Simulation summary

Q: What does LAK give for Cs<sub>4</sub>CdHgTe<sub>4</sub> in I222 (remark: doubtful: it includes the strain energy of another functional's geometry)?
A: The E<sub>mix</sub> (ref. Cs<sub>2</sub>CdTe<sub>2</sub> and Cs<sub>2</sub>HgTe<sub>2</sub>, both Ibam) is 0.610 meV/atom.